Relaxed structures from a DFT study of the reaction H2O → OH* + H* (dissociative adsorption) on bare Al(111)

They can include metastable forms and reference structures, such as a clean host or a free molecule. Learned potentials proposed many of the starting structures, and made any amorphous part.

A slab (Al64H2O), relaxed in r2SCAN+rVV10 with the first 32 atoms held:
67
Lattice="11.281 0 0 -5.6405 9.7696 0 0 0 22.5" pbc="T T F"
Al 0 1.628 6
Al 2.82 1.628 6
Al 5.641 1.628 6
Al 8.461 1.628 6
Al -1.41 4.071 6
Al 1.41 4.071 6
Al 4.23 4.071 6
Al 7.051 4.071 6
Al -2.82 6.513 6
Al 0 6.513 6
Al 2.82 6.513 6
Al 5.641 6.513 6
Al -4.23 8.956 6
Al -1.41 8.956 6
Al 1.41 8.956 6
Al 4.23 8.956 6
Al 1.41 0.814 8.303
Al 4.23 0.814 8.303
Al 7.051 0.814 8.303
Al 9.871 0.814 8.303
Al 0 3.257 8.303
Al 2.82 3.257 8.303
Al 5.64 3.257 8.303
Al 8.461 3.257 8.303
Al -1.41 5.699 8.303
Al 1.41 5.699 8.303
Al 4.23 5.699 8.303
Al 7.051 5.699 8.303
Al -2.82 8.141 8.303
Al 0 8.141 8.303
Al 2.82 8.141 8.303
Al 5.641 8.141 8.303
Al 0.005 -0.001 10.59
Al 2.816 0 10.589
Al 5.64 0.001 10.585
Al 8.462 -0.001 10.585
Al 4.233 2.441 10.585
Al 7.05 2.442 10.585
Al 9.87 2.44 10.583
Al 1.411 2.459 10.603
Al -2.822 4.889 10.585
Al 0.013 4.878 10.594
Al 2.805 4.876 10.605
Al 5.638 4.889 10.588
Al -4.231 7.328 10.589
Al -1.413 7.326 10.586
Al 1.412 7.329 10.586
Al 4.234 7.324 10.591
Al -0.005 1.625 12.894
Al 2.829 1.623 12.891
Al 5.646 1.626 12.905
Al 8.456 1.626 12.9
Al -1.423 4.068 12.879
Al 4.239 4.067 12.887
Al 7.049 4.071 12.901
Al -2.823 6.516 12.903
Al -0.001 6.525 12.885
Al 2.822 6.523 12.895
Al 5.645 6.516 12.908
Al -4.23 8.952 12.907
Al -1.409 8.957 12.903
Al 1.411 8.962 12.902
Al 4.232 8.957 12.905
Al 1.394 4.077 13.08
O 1.427 4.076 15.174
H 1.677 3.189 15.481
H 2.129 4.678 15.47

A slab (Al64H2O), relaxed in r2SCAN+rVV10 with the first 32 atoms held:
67
Lattice="11.281 0 0 -5.6405 9.7696 0 0 0 22.5" pbc="T T F"
Al 0 1.628 6
Al 2.82 1.628 6
Al 5.64 1.628 6
Al 8.461 1.628 6
Al -1.41 4.071 6
Al 1.41 4.071 6
Al 4.23 4.071 6
Al 7.051 4.071 6
Al -2.82 6.513 6
Al 0 6.513 6
Al 2.82 6.513 6
Al 5.64 6.513 6
Al -4.23 8.956 6
Al -1.41 8.956 6
Al 1.41 8.956 6
Al 4.23 8.956 6
Al 1.41 0.814 8.303
Al 4.23 0.814 8.303
Al 7.051 0.814 8.303
Al 9.871 0.814 8.303
Al 0 3.257 8.303
Al 2.82 3.257 8.303
Al 5.64 3.257 8.303
Al 8.461 3.257 8.303
Al -1.41 5.699 8.303
Al 1.41 5.699 8.303
Al 4.23 5.699 8.303
Al 7.051 5.699 8.303
Al -2.82 8.141 8.303
Al 0 8.141 8.303
Al 2.82 8.141 8.303
Al 5.64 8.141 8.303
Al 2.818 0.015 10.597
Al 8.462 0 10.585
Al 11.279 -0.001 10.589
Al -1.408 2.447 10.588
Al 1.426 2.433 10.607
Al 4.216 2.436 10.597
Al 7.05 2.447 10.586
Al -2.821 4.885 10.589
Al -0.003 4.881 10.588
Al 2.82 4.887 10.589
Al 5.642 4.883 10.589
Al -4.228 7.327 10.589
Al -1.414 7.325 10.586
Al 1.41 7.326 10.585
Al 4.23 7.327 10.586
Al 0.002 9.768 10.58
Al -0.012 1.625 12.89
Al 5.648 1.626 12.883
Al 8.459 1.629 12.901
Al -1.415 4.074 12.907
Al 1.407 4.082 12.89
Al 4.229 4.08 12.895
Al 7.052 4.073 12.904
Al -2.822 6.51 12.904
Al -0.001 6.514 12.902
Al 2.819 6.52 12.906
Al 5.638 6.515 12.906
Al -1.404 8.95 12.883
Al -4.24 8.952 12.895
Al 1.414 8.953 12.9
Al 4.224 8.953 12.906
Al 2.832 1.621 13.081
O 2.786 1.649 15.179
H 1.96 1.23 15.47
H 2.743 2.574 15.469

A slab (Al64H2O), relaxed in r2SCAN+rVV10 with the first 32 atoms held:
67
Lattice="11.281 0 0 -5.6405 9.7696 0 0 0 22.5" pbc="T T F"
Al 0 1.628 6
Al 2.82 1.628 6
Al 5.641 1.628 6
Al 8.461 1.628 6
Al -1.41 4.071 6
Al 1.41 4.071 6
Al 4.23 4.071 6
Al 7.051 4.071 6
Al -2.82 6.513 6
Al 0 6.513 6
Al 2.82 6.513 6
Al 5.641 6.513 6
Al -4.23 8.956 6
Al -1.41 8.956 6
Al 1.41 8.956 6
Al 4.23 8.956 6
Al 1.41 0.814 8.303
Al 4.23 0.814 8.303
Al 7.051 0.814 8.303
Al 9.871 0.814 8.303
Al 0 3.257 8.303
Al 2.82 3.257 8.303
Al 5.64 3.257 8.303
Al 8.461 3.257 8.303
Al -1.41 5.699 8.303
Al 1.41 5.699 8.303
Al 4.23 5.699 8.303
Al 7.051 5.699 8.303
Al -2.82 8.141 8.303
Al 0 8.141 8.303
Al 2.82 8.141 8.303
Al 5.641 8.141 8.303
Al 9.84 2.443 10.542
Al 5.668 4.895 10.546
Al 4.202 2.433 10.602
Al 7.04 2.439 10.586
Al -2.813 4.89 10.584
Al 0.008 4.874 10.584
Al 2.814 4.858 10.602
Al -4.22 7.333 10.583
Al -1.401 7.32 10.578
Al 1.421 7.308 10.593
Al 4.242 7.32 10.598
Al -0.004 9.764 10.589
Al 2.807 9.758 10.589
Al 5.647 9.754 10.567
Al 2.807 0.011 10.67
Al 1.432 2.424 10.683
Al -0.195 1.621 12.76
Al 4.384 4.149 12.789
Al 5.599 1.628 12.917
Al 8.373 1.628 12.897
Al -1.411 4.082 12.898
Al 7.105 4.096 12.891
Al -2.788 6.544 12.907
Al 0.036 6.475 12.915
Al 2.844 6.485 12.903
Al 5.698 6.558 12.905
Al -1.339 8.917 12.883
Al 1.426 8.937 12.904
Al 4.229 8.93 12.912
Al 1.388 4.052 12.994
Al -4.224 8.969 12.97
Al 2.828 1.564 13.14
H 1.989 0.326 14.203
O 2.224 2.955 14.312
H 1.739 2.704 15.111

A slab (Al64H2O), relaxed in r2SCAN+rVV10 with the first 32 atoms held:
67
Lattice="11.281 0 0 -5.6405 9.7696 0 0 0 22.5" pbc="T T F"
Al 0 1.628 6
Al 2.82 1.628 6
Al 5.641 1.628 6
Al 8.461 1.628 6
Al -1.41 4.071 6
Al 1.41 4.071 6
Al 4.23 4.071 6
Al 7.051 4.071 6
Al -2.82 6.513 6
Al 0 6.513 6
Al 2.82 6.513 6
Al 5.641 6.513 6
Al -4.23 8.956 6
Al -1.41 8.956 6
Al 1.41 8.956 6
Al 4.23 8.956 6
Al 1.41 0.814 8.303
Al 4.23 0.814 8.303
Al 7.051 0.814 8.303
Al 9.871 0.814 8.303
Al 0 3.257 8.303
Al 2.82 3.257 8.303
Al 5.64 3.257 8.303
Al 8.461 3.257 8.303
Al -1.41 5.699 8.303
Al 1.41 5.699 8.303
Al 4.23 5.699 8.303
Al 7.051 5.699 8.303
Al -2.82 8.141 8.303
Al 0 8.141 8.303
Al 2.82 8.141 8.303
Al 5.641 8.141 8.303
Al 5.675 4.904 10.541
Al 2.827 0.01 10.608
Al 5.612 0.01 10.631
Al 4.2 2.431 10.642
Al 7.042 2.448 10.579
Al 9.851 2.435 10.557
Al 1.412 2.451 10.648
Al -2.811 4.891 10.581
Al 0.006 4.882 10.58
Al 2.808 4.866 10.607
Al -4.22 7.332 10.59
Al -1.413 7.319 10.577
Al 1.395 7.322 10.612
Al 4.222 7.321 10.59
Al 2.788 9.762 10.598
Al 5.628 9.755 10.564
Al -0.12 1.559 12.808
Al 4.415 4.18 12.771
Al 8.42 1.621 12.912
Al 5.655 1.697 12.915
Al -1.391 4.045 12.891
Al 7.132 4.094 12.898
Al -2.798 6.497 12.898
Al 0.012 6.472 12.928
Al 2.817 6.484 12.919
Al 5.694 6.568 12.902
Al -1.426 8.876 12.913
Al 4.187 8.921 12.912
Al -4.234 8.969 12.902
Al 1.368 8.954 12.931
Al 2.735 1.601 13.004
Al 1.373 4.078 13
H 4.219 0.915 13.856
O 2.175 2.897 14.276
H 2.784 3.239 14.947

A slab (Al64H2O), relaxed in r2SCAN+rVV10 with the first 32 atoms held:
67
Lattice="11.281 0 0 -5.6405 9.7696 0 0 0 22.5" pbc="T T F"
Al 0 1.628 6
Al 2.82 1.628 6
Al 5.641 1.628 6
Al 8.461 1.628 6
Al -1.41 4.071 6
Al 1.41 4.071 6
Al 4.23 4.071 6
Al 7.051 4.071 6
Al -2.82 6.513 6
Al 0 6.513 6
Al 2.82 6.513 6
Al 5.641 6.513 6
Al -4.23 8.956 6
Al -1.41 8.956 6
Al 1.41 8.956 6
Al 4.23 8.956 6
Al 1.41 0.814 8.303
Al 4.23 0.814 8.303
Al 7.051 0.814 8.303
Al 9.871 0.814 8.303
Al 0 3.257 8.303
Al 2.82 3.257 8.303
Al 5.64 3.257 8.303
Al 8.461 3.257 8.303
Al -1.41 5.699 8.303
Al 1.41 5.699 8.303
Al 4.23 5.699 8.303
Al 7.051 5.699 8.303
Al -2.82 8.141 8.303
Al 0 8.141 8.303
Al 2.82 8.141 8.303
Al 5.641 8.141 8.303
Al 5.671 4.901 10.547
Al 2.826 0.011 10.611
Al 5.613 0.008 10.626
Al 1.411 2.449 10.648
Al 4.202 2.433 10.633
Al 7.047 2.447 10.576
Al 9.852 2.435 10.561
Al -2.809 4.89 10.585
Al 0.007 4.88 10.587
Al 2.809 4.866 10.599
Al -4.219 7.332 10.594
Al -1.413 7.317 10.579
Al 1.395 7.322 10.608
Al 4.223 7.323 10.588
Al 2.791 9.762 10.594
Al 5.629 9.754 10.567
Al -0.12 1.56 12.814
Al 4.391 4.167 12.784
Al 8.424 1.625 12.907
Al 5.667 1.693 12.902
Al -1.382 4.046 12.904
Al 7.123 4.094 12.899
Al -2.8 6.5 12.905
Al 0.013 6.476 12.932
Al 2.818 6.498 12.907
Al 5.688 6.564 12.903
Al -1.425 8.881 12.912
Al 4.19 8.926 12.909
Al -4.23 8.981 12.913
Al 1.373 8.956 12.923
Al 2.751 1.619 12.997
Al 1.392 4.083 12.996
H 4.235 0.898 13.832
O 2.279 2.955 14.28
H 1.812 2.694 15.087

A slab (Al64H2O), relaxed in r2SCAN+rVV10 with the first 32 atoms held:
67
Lattice="11.281 0 0 -5.6405 9.7696 0 0 0 22.5" pbc="T T F"
Al 0 1.628 6
Al 2.82 1.628 6
Al 5.64 1.628 6
Al 8.461 1.628 6
Al -1.41 4.071 6
Al 1.41 4.071 6
Al 4.23 4.071 6
Al 7.051 4.071 6
Al -2.82 6.513 6
Al 0 6.513 6
Al 2.82 6.513 6
Al 5.64 6.513 6
Al -4.23 8.956 6
Al -1.41 8.956 6
Al 1.41 8.956 6
Al 4.23 8.956 6
Al 1.41 0.814 8.303
Al 4.23 0.814 8.303
Al 7.051 0.814 8.303
Al 9.871 0.814 8.303
Al 0 3.257 8.303
Al 2.82 3.257 8.303
Al 5.64 3.257 8.303
Al 8.461 3.257 8.303
Al -1.41 5.699 8.303
Al 1.41 5.699 8.303
Al 4.23 5.699 8.303
Al 7.051 5.699 8.303
Al -2.82 8.141 8.303
Al 0 8.141 8.303
Al 2.82 8.141 8.303
Al 5.64 8.141 8.303
Al 0.004 0.01 10.572
Al 5.636 0.01 10.572
Al 8.46 0.028 10.581
Al -1.408 2.462 10.597
Al 7.048 2.462 10.597
Al -2.82 4.886 10.589
Al -0.001 4.881 10.575
Al 2.82 4.88 10.635
Al 5.641 4.881 10.575
Al -1.416 7.314 10.578
Al 1.4 7.349 10.552
Al 4.239 7.349 10.552
Al 7.055 7.314 10.578
Al -2.82 9.761 10.574
Al 1.45 2.441 10.666
Al 4.19 2.44 10.666
Al 2.821 6.645 12.789
Al 0.007 1.632 12.876
Al 5.635 1.632 12.877
Al 8.462 1.65 12.913
Al -1.401 4.065 12.925
Al 7.048 4.065 12.926
Al -2.818 6.457 12.894
Al 0.027 6.501 12.891
Al 5.618 6.502 12.892
Al -4.285 8.84 12.864
Al -1.356 8.839 12.865
Al 1.406 8.997 12.89
Al 4.234 8.997 12.891
Al 1.369 4.132 12.961
Al 4.276 4.132 12.962
Al 2.82 1.296 13.09
O 2.823 3.922 14.13
H 2.823 3.063 14.642
H 2.823 1.573 14.717
